LaRhPF in P4/nmm, (100) surface, 5.8 Å film
functional: PBEsol
vacuum work function: 3.70 eV

chalcopyrite CuAlSe2, Ni_{Cu}, 25% Ni-doped
functional: GW (G0W0 from r2SCAN)
calculated largest gap near E_F: 0.894 eV
calculated E_LUMO − E_HOMO: 0.894 eV
lab value: undoped CuAlSe2 (I-42d): band gap 2.72 eV (298 K, direct)